First-principles data

ωB97M-V without VV10//ωB97X-D3(BJ) predicts that gaseous In(CH2tBu)Cl2 (name: dichloro(neopentyl)indium) has a permanent dipole moment of 4.40 D.

LAK on r2SCAN geometries gives an O atom (bonded to 1 In, 1 Ga and 2 Zn at 1.84 to 2.16 Å) in low-density non-crystalline InGaZnO4 (mass density 5.53 g/cm³) (sample 6, generated by quenching, no defect introduced) (remark: such values missed their lab check; a learned potential made the glass) a ¹⁷O quadrupolar coupling constant C_Q of -3.59 MHz.